Computed values

With r2SCANh, we obtain for ZnB12O14(OH)10 (P21/c) a calculated lowest direct bandgap of 7.52 eV.